Formula  Symmetry  Theory  Remark  Result
Ni$_{2}$MnTe$_{3}$ (nickel manganese telluride)  P6$_{3}$/mmc  r2SCAN+rVV10  -  ratio of the two largest principal plasma energies (smaller/larger) 0.94; solar absorptance of a flat surface 47 %; visible light transmittance of a film 10 nm thick 31 %; plasmonic quality factor −ε$_{1}$/ε$_{2}$ at 633 nm 0.03; reflectance at 633 nm 53 %; reflectivity difference ΔR between polarisations at λ = 633 nm 1 points
Hf$_{2}$CN  R$\bar{3}$m  r²SCAN  -  ratio of the two largest principal plasma energies (smaller/larger) 1; solar absorptance of a flat surface 37 %; visible light transmittance of a film 10 nm thick 71 %; plasmonic quality factor −ε$_{1}$/ε$_{2}$ at 633 nm 0.97; reflectance at 633 nm 55 %; reflectivity difference ΔR between polarisations at λ = 633 nm 9 points
CuNb$_{2}$Te$_{4}$ (copper niobium telluride)  Pm  r2SCAN+rVV10  -  ratio of the two largest principal plasma energies (smaller/larger) 0.61; solar absorptance of a flat surface 59 %; visible light transmittance of a film 10 nm thick 38 %; plasmonic quality factor −ε$_{1}$/ε$_{2}$ at 633 nm 0.00; reflectance at 633 nm 36 %; reflectivity difference ΔR between polarisations at λ = 633 nm 7 points
intermetallic Ca$_{2}$Pd$_{2}$Bi  Immm  r²SCAN  -  ratio of the two largest principal plasma energies (smaller/larger) 0.55; solar absorptance of a flat surface 48 %; visible light transmittance of a film 10 nm thick 27 %; plasmonic quality factor −ε$_{1}$/ε$_{2}$ at 633 nm 0.00; reflectance at 633 nm 52 %; reflectivity difference ΔR between polarisations at λ = 633 nm 17 points
GaMoO$_{2}$ (gallium molybdenum oxide)  P2/c  r²SCAN  -  ratio of the two largest principal plasma energies (smaller/larger) 0.63; solar absorptance of a flat surface 46 %; visible light transmittance of a film 200 nm thick 0.00 %; plasmonic quality factor −ε$_{1}$/ε$_{2}$ at 555 nm 0.43; reflectance at 555 nm 56 %; reflectivity difference ΔR between polarisations at λ = 555 nm 48 points
Ti3Si2  P4/mbm  r²SCAN  -  ratio of the two largest principal plasma energies (smaller/larger) 0.68; solar absorptance of a flat surface 47 %; visible light transmittance of a film 10 nm thick 26.8 %; plasmonic quality factor −ε$_{1}$/ε$_{2}$ at 555 nm 0.00; reflectance at 555 nm 47 %; reflectivity difference ΔR between polarisations at λ = 555 nm 1 points
Hg$_{5}$Te$_{4}$Se  R3m  r2SCAN+rVV10  only rough, in a semimetal  ratio of the two largest principal plasma energies (smaller/larger) 1
In$_{4}$Bi$_{3}$As (indium bismuth arsenide)  Pm$\bar{3}$m  r2SCAN+rVV10  -  ratio of the two largest principal plasma energies (smaller/larger) 1; solar absorptance of a flat surface 23 %; visible light transmittance of a film 10 nm thick 12 %; plasmonic quality factor −ε$_{1}$/ε$_{2}$ at 532 nm 1.34; reflectance at 532 nm 80 %; reflectivity difference ΔR between polarisations at λ = 532 nm 0 points
delta-NbNi$_{3}$  -  r²SCAN  -  ratio of the two largest principal plasma energies (smaller/larger) 0.96; solar absorptance of a flat surface 40 %; visible light transmittance of a film 10 nm thick 11.6 %; plasmonic quality factor −ε$_{1}$/ε$_{2}$ at 555 nm 0.00; reflectance at 555 nm 60 %; reflectivity difference ΔR between polarisations at λ = 555 nm 8 points
Tb$_{2}$GeSi  Amm2  r²SCAN  -  ratio of the two largest principal plasma energies (smaller/larger) 0.53; solar absorptance of a flat surface 53 %; visible light transmittance of a film 10 nm thick 31 %; plasmonic quality factor −ε$_{1}$/ε$_{2}$ at 633 nm 0.00; reflectance at 633 nm 43 %; reflectivity difference ΔR between polarisations at λ = 633 nm 8 points
Bi$_{3}$MgO$_{6}$ (bismuth magnesium oxide)  R$\bar{3}$  r²SCAN  -  ratio of the two largest principal plasma energies (smaller/larger) 1; solar absorptance of a flat surface 82 %; visible light transmittance of a film 10 nm thick 85 %; plasmonic quality factor −ε$_{1}$/ε$_{2}$ at 633 nm 0.00; reflectance at 633 nm 16 %; reflectivity difference ΔR between polarisations at λ = 633 nm 4 points
NdScSi  I4/mmm  r2SCAN+rVV10  -  ratio of the two largest principal plasma energies (smaller/larger) 1; solar absorptance of a flat surface 52 %; visible light transmittance of a film 10 nm thick 29 %; plasmonic quality factor −ε$_{1}$/ε$_{2}$ at 633 nm 0.00; reflectance at 633 nm 50 %; reflectivity difference ΔR between polarisations at λ = 633 nm 10 points
YAgAl2  R-3m  r²SCAN  -  ratio of the two largest principal plasma energies (smaller/larger) 1; solar absorptance of a flat surface 42 %; visible light transmittance of a film 10 nm thick 22 %; plasmonic quality factor −ε$_{1}$/ε$_{2}$ at 633 nm 0.00; reflectance at 633 nm 52 %; reflectivity difference ΔR between polarisations at λ = 633 nm 5 points
Ca$_{4}$Au$_{5}$Ge$_{3}$ (calcium gold germanide)  Cm  r²SCAN  -  ratio of the two largest principal plasma energies (smaller/larger) 0.56; solar absorptance of a flat surface 46 %; visible light transmittance of a film 10 nm thick 28 %; plasmonic quality factor −ε$_{1}$/ε$_{2}$ at 633 nm 0.10; reflectance at 633 nm 53 %; reflectivity difference ΔR between polarisations at λ = 633 nm 16 points
Zr$_{3}$AlC$_{4}$ (zirconium aluminum carbide)  Pm$\bar{3}$m  r²SCAN  -  ratio of the two largest principal plasma energies (smaller/larger) 1; solar absorptance of a flat surface 47 %; visible light transmittance of a film 10 nm thick 38 %; plasmonic quality factor −ε$_{1}$/ε$_{2}$ at 532 nm 0.00; reflectance at 532 nm 41 %; reflectivity difference ΔR between polarisations at λ = 532 nm 0 points
intermetallic BaRh$_{2}$Ga$_{2}$  Fddd  r²SCAN  only rough, in a semimetal  ratio of the two largest principal plasma energies (smaller/larger) 0.86
intermetallic Li$_{2}$Sr$_{2}$Mg$_{15}$  R$\bar{3}$m  r²SCAN  -  ratio of the two largest principal plasma energies (smaller/larger) 0.75; solar absorptance of a flat surface 21 %; visible light transmittance of a film 200 nm thick 0.00 %; plasmonic quality factor −ε$_{1}$/ε$_{2}$ at 555 nm 1.61; reflectance at 555 nm 79 %; reflectivity difference ΔR between polarisations at λ = 555 nm 8 points
spinel CuCr$_{2}$Te$_{4}$  -  r²SCAN  -  ratio of the two largest principal plasma energies (smaller/larger) 1; solar absorptance of a flat surface 61 %; visible light transmittance of a film 10 nm thick 36 %; plasmonic quality factor −ε$_{1}$/ε$_{2}$ at 633 nm 0.00; reflectance at 633 nm 35 %; reflectivity difference ΔR between polarisations at λ = 633 nm 0 points
intermetallic V$_{6}$Cr$_{5}$Al  Immm  r²SCAN  -  ratio of the two largest principal plasma energies (smaller/larger) 0.82; solar absorptance of a flat surface 42 %; visible light transmittance of a film 200 nm thick 0.00 %; plasmonic quality factor −ε$_{1}$/ε$_{2}$ at 555 nm 0.00; reflectance at 555 nm 55 %; reflectivity difference ΔR between polarisations at λ = 555 nm 2 points
KSbO3-type La$_{3}$Ir$_{3}$O$_{11}$  -  r²SCAN  -  ratio of the two largest principal plasma energies (smaller/larger) 1; solar absorptance of a flat surface 78 %; visible light transmittance of a film 10 nm thick 84 %; plasmonic quality factor −ε$_{1}$/ε$_{2}$ at 633 nm 0.00; reflectance at 633 nm 12 %; reflectivity difference ΔR between polarisations at λ = 633 nm 0 points
Zr$_{4}$Zn$_{2}$O (zirconium zinc oxide)  Fd$\bar{3}$m  r²SCAN  -  ratio of the two largest principal plasma energies (smaller/larger) 1; solar absorptance of a flat surface 44 %; visible light transmittance of a film 10 nm thick 23 %; plasmonic quality factor −ε$_{1}$/ε$_{2}$ at 633 nm 0.00; reflectance at 633 nm 49 %; reflectivity difference ΔR between polarisations at λ = 633 nm 0 points
intermetallic VNi$_{5}$Cu$_{2}$  I4/mmm  r²SCAN  -  ratio of the two largest principal plasma energies (smaller/larger) 0.79; solar absorptance of a flat surface 31 %; visible light transmittance of a film 200 nm thick 0.00 %; plasmonic quality factor −ε$_{1}$/ε$_{2}$ at 555 nm 0.49; reflectance at 555 nm 69 %; reflectivity difference ΔR between polarisations at λ = 555 nm 0 points
intermetallic TiPtZn$_{2}$  F$\bar{4}$3m  r²SCAN  -  ratio of the two largest principal plasma energies (smaller/larger) 1; solar absorptance of a flat surface 45 %; visible light transmittance of a film 10 nm thick 26 %; plasmonic quality factor −ε$_{1}$/ε$_{2}$ at 300 nm 0.00; reflectance at 300 nm 43 %; reflectivity difference ΔR between polarisations at λ = 300 nm 0 points
Zr6CoGa2  P-62m  r²SCAN  -  ratio of the two largest principal plasma energies (smaller/larger) 0.42; solar absorptance of a flat surface 42 %; visible light transmittance of a film 10 nm thick 23 %; plasmonic quality factor −ε$_{1}$/ε$_{2}$ at 633 nm 0.00; reflectance at 633 nm 52 %; reflectivity difference ΔR between polarisations at λ = 633 nm 4 points
ScHfTi$_{2}$Sb$_{2}$ (scandium hafnium titanium antimonide)  I4mm  r²SCAN  -  ratio of the two largest principal plasma energies (smaller/larger) 0.77; solar absorptance of a flat surface 47 %; visible light transmittance of a film 200 nm thick 0.00 %; plasmonic quality factor −ε$_{1}$/ε$_{2}$ at 555 nm 0.00; reflectance at 555 nm 48 %; reflectivity difference ΔR between polarisations at λ = 555 nm 5 points
SrPt$_{6}$P$_{2}$ (strontium platinum phosphide)  Pa$\bar{3}$  r²SCAN  -  ratio of the two largest principal plasma energies (smaller/larger) 1; solar absorptance of a flat surface 45 %; visible light transmittance of a film 10 nm thick 27 %; plasmonic quality factor −ε$_{1}$/ε$_{2}$ at 532 nm 0.00; reflectance at 532 nm 47 %; reflectivity difference ΔR between polarisations at λ = 532 nm 0 points
La$_{3}$MgO (lanthanum magnesium oxide)  Pm$\bar{3}$m  r2SCAN+rVV10  -  ratio of the two largest principal plasma energies (smaller/larger) 1; solar absorptance of a flat surface 37 %; visible light transmittance of a film 200 nm thick 0.00 %; plasmonic quality factor −ε$_{1}$/ε$_{2}$ at 555 nm 0.79; reflectance at 555 nm 67 %; reflectivity difference ΔR between polarisations at λ = 555 nm 0 points
Ta$_{2}$Cr$_{2}$C$_{3}$ (tantalum chromium carbide)  C2/m  r²SCAN  -  ratio of the two largest principal plasma energies (smaller/larger) 0.92; solar absorptance of a flat surface 45 %; visible light transmittance of a film 200 nm thick 0.00 %; plasmonic quality factor −ε$_{1}$/ε$_{2}$ at 555 nm 0.00; reflectance at 555 nm 51 %; reflectivity difference ΔR between polarisations at λ = 555 nm 7 points
intermetallic CaMgPd  Pnma  r²SCAN  -  ratio of the two largest principal plasma energies (smaller/larger) 0.94; solar absorptance of a flat surface 30 %; visible light transmittance of a film 10 nm thick 40 %; plasmonic quality factor −ε$_{1}$/ε$_{2}$ at 633 nm 1.25; reflectance at 633 nm 74 %; reflectivity difference ΔR between polarisations at λ = 633 nm 3 points
intermetallic La$_{3}$RhSn  Pnma  r²SCAN  -  ratio of the two largest principal plasma energies (smaller/larger) 0.93; solar absorptance of a flat surface 47 %; visible light transmittance of a film 10 nm thick 28 %; plasmonic quality factor −ε$_{1}$/ε$_{2}$ at 633 nm 0.00; reflectance at 633 nm 53 %; reflectivity difference ΔR between polarisations at λ = 633 nm 10 points
Ti$_{4}$CO$_{5}$  C2/m  r²SCAN  -  ratio of the two largest principal plasma energies (smaller/larger) 0.78; solar absorptance of a flat surface 66 %; visible light transmittance of a film 10 nm thick 72 %; plasmonic quality factor −ε$_{1}$/ε$_{2}$ at 633 nm 0.00; reflectance at 633 nm 20 %; reflectivity difference ΔR between polarisations at λ = 633 nm 14 points
Ca1 Li1 Ni2 P2  P-3m1, no. 164  r2SCAN+rVV10  -  ratio of the two largest principal plasma energies (smaller/larger) 1; solar absorptance of a flat surface 44 %; visible light transmittance of a film 10 nm thick 53 %; plasmonic quality factor −ε$_{1}$/ε$_{2}$ at 633 nm 0.25; reflectance at 633 nm 42 %; reflectivity difference ΔR between polarisations at λ = 633 nm 22 points